First-principles data

We ran HSE12+SOC on BaSrAuZn [No. 160] and found that its density of states within about 0.2 eV of the Fermi level is 0.689 states/eV per atom and its mean Fermi velocity is 4.699 10⁵ m/s.

We ran PET-OMat-S (machine-learned potential) on Ba$_2$Rh$_2$Zn [No. 166] (-2.4% biaxial strain in the (0001) plane) and found that its lowest optical phonon at the zone centre (negative if imaginary) is 30.27 cm⁻¹.

When BeO (beryllium oxide) [No. 136] (-1% uniaxial strain along [001]) is calculated with Tersoff (force field), the energy relative to the unstrained cell is 1.175 meV/atom and the uniaxial stress, positive in tension is -4.732 GPa.

We ran r²SCAN on BaCaZnBi$_2$ [No. 36] (+1.5% biaxial strain in the (001) plane) and found that its lattice constant a is 4.841 Å, its lattice constant b is 18.88 Å, its lattice constant c is 7.454 Å, its density is 6.441 g/cm³, its mean distance to the nearest neighbour is 3.091 Å and its shortest distance from Ca to its first shell of neighbours is 3.250 Å.

We ran MACE-MPA-0 (machine-learned potential) on Mg$_4$STe$_3$ [No. 160] and found that its formation energy is -0.98 eV/atom.

When Zr$_5$V [No. 12] is calculated with PBEsol, the volume is 20.5 Å³/atom.

We ran PET-OMat-S (machine-learned potential) on LiHf$_2$N$_3$ [No. 164] and found that its lowest optical phonon at the zone centre (negative if imaginary) is 67.50 cm⁻¹, its mean lattice thermal conductivity at 300 K is 11.79 W/(m K), its lattice thermal conductivity across the c axis at 300 K is 15.05 W/(m K), its lattice thermal conductivity along the c axis at 300 K is 5.288 W/(m K) and its mean lattice thermal conductivity at 300 K with a single isotope of each element is 11.87 W/(m K).

We ran MACE-MPA-0 (machine-learned potential) on Ag$_2$Sb$_2$Se$_3$S$_3$ [No. 8] and found that its volume is 24.0 Å³/atom.

We ran HSE06 on Al4CS2O2 [Cmc21] and found that its mean distance from S to its 3 nearest neighbours is 2.243 Å.

We ran LAK on InAl$_4$As$_4$Sb [No. 119] and found that its formation energy is -0.46 eV/atom.

We ran r2SCAN-L on PtCoSi [No. 129] and found that its density of states within about 0.2 eV of the Fermi level is 0.762 states/eV per atom.

We ran rev-vdW-DF2 on PtTe [No. 166] (+2.4% uniaxial strain along [1-100], other dimensions held) and found that its lowest optical phonon at the zone centre (negative if imaginary) is 82.80 cm⁻¹.